According to PBEsol, the nickel zinc germanide Ni₄Zn₃Ge (I4/mmm) has a bulk modulus B of 174 GPa. According to PET-OMAD-S (machine-learned potential), ZrAuIn intermetallic (P6₃mc) has a bulk modulus B of 102 GPa. At the SevenNet-0 (machine-learned potential) level, the strontium gold phosphide SrAuP (P2₁3) shows a bulk modulus B of 52 GPa. According to PBEsol, the barium copper germanide BaCu₂Ge (C2/m) has a bulk modulus B of 59 GPa. According to EAM (force field), Mg₂Pt₃Pd₈ intermetallic (P1̄) has a bulk modulus B of 148 GPa. According to MACE-MPA-0 (machine-learned potential), Rh4Pd3PtO8 (R-3m) has a bulk modulus B of 129 GPa. According to MACE-MPA-0+D3(BJ) (machine-learned potential), the tin zirconium bromide SnZrBr₆ (C2/m) has a bulk modulus B of 17 GPa. At the Stillinger-Weber (force field) level, the cadmium mercury zinc selenide Cd₂Hg₂ZnSe₅ (Cm) shows a bulk modulus B of 55 GPa. At the PET-OMat-S (machine-learned potential) level, Ti₂TaWCo₈Ni₄ (Fmm2) shows a bulk modulus B of 212 GPa. At the PET-OMat-S (machine-learned potential) level, the barium gold silicide BaAu₃Si (I4mm) shows a bulk modulus B of 70 GPa. At the MACE-MPA-0 (machine-learned potential) level, LaScCo₂GeSi (Imm2) (remark: doubtful: it relaxed to a cell whose proportions differ from the given one's by over 8%) shows a bulk modulus B of 74 GPa. According to PET-OMAD-S (machine-learned potential), the zirconium carbide Zr₅C₄ (R3̄m) has a bulk modulus B of 160 GPa. According to r2SCAN, the manganese titanium sulfide Mn₂TiS₄ (C2/m) (remark: doubtful) has a bulk modulus B of 60 GPa. According to PET-OMat-S (machine-learned potential), MnPd₅ intermetallic (C2/m) (remark: not the ground state) has a bulk modulus B of 120 GPa. According to MACE-MPA-0 (machine-learned potential), the rubidium zinc gold telluride RbZnAuTe₂ (Cmme) has a bulk modulus B of 15 GPa. According to r2SCAN, MoCo2Ni (Fmmm) has a bulk modulus B of 276 GPa.